gas-phase dissociation InMe(tBu)⁺ → InMe + tBu⁺ by ωB97M-V//ωB97X-D3(BJ) (remark: not checked against measurements) → ΔE of dissociation at 0 K 1.60 eV
gas-phase dissociation PH2(NMe2)⁺ → PH(NMe2)⁺ + H by ωB97M-V//ωB97X-D3(BJ) (remark: not checked against measurements) → ΔE of dissociation at 0 K 1.94 eV